DFT results

[r²SCAN] BaMoO3 (space group P63/mmc): net magnetic moment μ = 0.00 μB per atom
[r²SCAN+rVV10] YRhGaSb3 (space group P3m1): net magnetic moment μ = 0.00 μB per atom
[r²SCAN] Fe₄OTe₅ (space group Pmc2₁): maximum local magnetic moment = 3.37 Bohr magnetons, magnetisation μ0M = 0.00 T, lowest energy among non-FM spin configurations, referenced to FM = -390 meV per magnetic atom
[r²SCAN] copper zirconate (space group Pc): volume = 11.3 Å³ per atom
[r²SCAN+rVV10] SnIrO₄ (tin iridium oxide) (space group P2₁/c): volume = 11.2 Å³ per atom
[r²SCAN] Ti₂Pb intermetallic (space group P6₃/mmc): bulk elastic modulus = 106 GPa
[r²SCAN+rVV10] BiGeSe₄ (space group P1̄): ΔHf = -0.30 eV atom⁻¹
[r²SCAN] CaMnZnP₂ (calcium manganese zinc phosphide) (space group P3m1), (011̄1) surface: surface formation energy = 0.64 J/m²
[r²SCAN] La₅Ni₂As (lanthanum nickel arsenide) (space group P2₁/m): volume = 27.5 Å³ per atom
[r²SCAN] ordered Zr₀.₅Ti₀.₅N (space group P4/mmm): volume = 10.9 Å³ per atom
[HSE] Ba₆In₄NHOF₂₄ (space group P1): calculated E_gap = 3.47 eV
[r²SCAN] Zr₂AuIn₂ intermetallic (space group I4₁/amd): ΔHf = -0.46 eV atom⁻¹
[r²SCAN] Hf6FeAl2 (space group P-62m): net magnetic moment μ = 0.00 μB per atom
[r²SCAN] Sr₂WO₄S (space group P2₁/c): net magnetic moment μ = 0.00 μB per atom
[r²SCAN] Mo3Mn (space group Pm-3n): shear modulus μ = 113 GPa, Young's modulus E = 289 GPa
[HSE] NaSrGeNbO₆ (space group R3): calculated Eg^dir = 4.66 eV
[r²SCAN+rVV10] PdC (space group P21/m) (remark: the magnetic order is undecided): maximum local magnetic moment = 0.30 Bohr magnetons, magnetisation μ0M = 0.10 T, absolute spin polarisation at the Fermi level = 34 %, lowest energy among non-FM spin configurations, referenced to FM = 0.0 meV per magnetic atom
[PBEsol+DMFT at 600 K with a fixed double counting, paramagnetic] TiMnSi (space group P-62m), double counting: fixed, bands: pbesol, kelvin: 600: calculated paramagnetic-phase band gap from dynamical mean-field theory = 0.0 eV, DMFT quasiparticle mass enhancement m*/mb = 2.50, Sommerfeld coefficient γ per formula unit from DMFT = 18.0 mJ/(mol K²), long-time local moment from DMFT = 1.38 Bohr magnetons, DMFT local moment μ_loc (instantaneous) = 2.39 Bohr magnetons
[r²SCAN+rVV10] TiPt₅Te₂ (titanium platinum telluride) (space group I4/mmm): net magnetic moment μ = 0.00 μB per atom
[r²SCAN+rVV10] Zr₃CO₄ (space group C2/m): net magnetic moment μ = 0.00 μB per atom
[r²SCAN] ZrNbO3N (space group P21), (101) surface: surface formation energy = 1.51 J/m²
[r²SCAN+rVV10] NbCrP₃ (niobium chromium phosphide) (space group Pmc2₁): calculated density = 5.35 g/cc, energy above the convex hull of competing phases = 136 meV/atom, atomisation energy per atom = 4.81 eV atom⁻¹, density of states at the Fermi level = 0.18 per eV per atom
[r²SCAN+rVV10] Ni₃GaP₃ (nickel gallium phosphide) (space group I4/mmm): net magnetic moment μ = 0.00 μB per atom
[r²SCAN+rVV10] BiSc₃O₆ (bismuth scandium oxide) (space group R3), spin polarization neglected: calculated density = 5.83 g/cc, atomisation energy per atom = 6.44 eV atom⁻¹